Calculated properties

r2SCAN with spin–orbit coupling run on C14H8Cl2N2O4 [P-1] finished: valence spin splitting = 0.00 meV, valence spin splitting coefficient α = 0.00 eV Å, conduction spin splitting = 0.00 meV, conduction spin splitting coefficient α = 0.00 eV Å
r2SCAN with spin–orbit coupling run on RhGeTe3 [R-3] finished: valence spin splitting = 0.00 meV, valence spin splitting coefficient α = 0.00 eV Å, conduction spin splitting = 0.00 meV, conduction spin splitting coefficient α = 0.00 eV Å
r2SCAN with spin–orbit coupling run on YNaRbCl5 [C2/c] finished: valence spin splitting = 0.00 meV, valence spin splitting coefficient α = 0.00 eV Å, conduction spin splitting = 0.00 meV, conduction spin splitting coefficient α = 0.00 eV Å
r2SCAN with spin–orbit coupling run on C14H15N3OS2 [P-1] finished: valence spin splitting = 0.00 meV, valence spin splitting coefficient α = 0.00 eV Å, conduction spin splitting = 0.00 meV, conduction spin splitting coefficient α = 0.00 eV Å
r2SCAN with spin–orbit coupling run on C12H12Br2CdN4O6 [Fdd2] finished: valence spin splitting = 0.00 meV, conduction spin splitting = 0.00 meV
r2SCAN with spin–orbit coupling run on PaICl6 [P-1] finished: valence spin splitting = 0.00 meV, valence spin splitting coefficient α = 0.00 eV Å, conduction spin splitting = 0.00 meV, conduction spin splitting coefficient α = 0.00 eV Å
r2SCAN with spin–orbit coupling run on GeH2SI2 [Cmc21] finished: valence spin splitting = 12 meV, conduction spin splitting = 8 meV
r2SCAN with spin–orbit coupling run on Y2PoSe2 [Immm] finished: valence spin splitting = 0.00 meV, valence spin splitting coefficient α = 0.00 eV Å, conduction spin splitting = 0.00 meV, conduction spin splitting coefficient α = 0.00 eV Å
r2SCAN with spin–orbit coupling run on C16H14N4O3S [P-1] finished: valence spin splitting = 0.00 meV, valence spin splitting coefficient α = 0.00 eV Å, conduction spin splitting = 0.00 meV, conduction spin splitting coefficient α = 0.00 eV Å
r2SCAN with spin–orbit coupling run on Sn3S4 [C2/m] finished: valence spin splitting = 0.00 meV, valence spin splitting coefficient α = 0.00 eV Å, conduction spin splitting = 0.00 meV, conduction spin splitting coefficient α = 0.00 eV Å
r2SCAN with spin–orbit coupling run on gamma-N2H8SiF6 finished: valence spin splitting = 0.00 meV, conduction spin splitting = 0.00 meV
r2SCAN with spin–orbit coupling run on Ba3P2Se8 [P-3m1] finished: valence spin splitting = 0.00 meV, valence spin splitting coefficient α = 0.00 eV Å, conduction spin splitting = 0.00 meV, conduction spin splitting coefficient α = 0.00 eV Å
r2SCAN with spin–orbit coupling run on CaTeO4 [P2/c] finished: valence spin splitting = 0.00 meV, valence spin splitting coefficient α = 0.00 eV Å, conduction spin splitting = 0.00 meV, conduction spin splitting coefficient α = 0.00 eV Å
r2SCAN with spin–orbit coupling run on In5CuS8 [P-42m] finished: valence spin splitting = 0.00 meV, conduction spin splitting = 0.00 meV, conduction spin splitting coefficient α = 0.07 eV Å
r2SCAN with spin–orbit coupling run on InHCl [I4/mmm] finished: valence spin splitting = 0.00 meV, valence spin splitting coefficient α = 0.00 eV Å, conduction spin splitting = 0.00 meV, conduction spin splitting coefficient α = 0.00 eV Å
r2SCAN with spin–orbit coupling run on C22H42 [P-1] finished: valence spin splitting = 0.00 meV, valence spin splitting coefficient α = 0.00 eV Å, conduction spin splitting = 0.00 meV, conduction spin splitting coefficient α = 0.00 eV Å
r2SCAN with spin–orbit coupling run on antimonselite (Sb2Se3) finished: valence spin splitting = 0.00 meV, valence spin splitting coefficient α = 0.00 eV Å, conduction spin splitting = 0.00 meV, conduction spin splitting coefficient α = 0.00 eV Å
r2SCAN with spin–orbit coupling run on TlK2SbCl6 [R3] finished: valence spin splitting = 0.00 meV, valence spin splitting coefficient α = 0.16 eV Å, conduction split off energy = 0.72 eV, conduction spin splitting = 120 meV, conduction spin splitting coefficient α = 0.92 eV Å
r2SCAN with spin–orbit coupling run on HfCaO3 [I4/mcm] finished: valence spin splitting = 0.00 meV, valence spin splitting coefficient α = 0.00 eV Å, conduction spin splitting = 0.00 meV, conduction spin splitting coefficient α = 0.00 eV Å
r2SCAN with spin–orbit coupling run on TiZn2O4 [C2] finished: valence spin splitting = 0.00 meV, conduction spin splitting = 0.00 meV
r2SCAN with spin–orbit coupling run on C2H4O6P2Sn2 [P2_1/c] finished: valence spin splitting = 0.00 meV, valence spin splitting coefficient α = 0.00 eV Å, conduction spin splitting = 0.00 meV, conduction spin splitting coefficient α = 0.00 eV Å
r2SCAN with spin–orbit coupling run on AlCa3As3 [Pnma] finished: valence spin splitting = 0.00 meV, valence spin splitting coefficient α = 0.00 eV Å, conduction spin splitting = 0.00 meV, conduction spin splitting coefficient α = 0.00 eV Å
r2SCAN with spin–orbit coupling run on GaCuCOCl4 [P-1] finished: valence spin splitting = 0.00 meV, valence spin splitting coefficient α = 0.00 eV Å, conduction spin splitting = 0.00 meV, conduction spin splitting coefficient α = 0.00 eV Å
r2SCAN with spin–orbit coupling run on Cs2SiP2 [Ibam] finished: valence spin splitting = 0.00 meV, valence spin splitting coefficient α = 0.00 eV Å, conduction spin splitting = 0.00 meV, conduction spin splitting coefficient α = 0.00 eV Å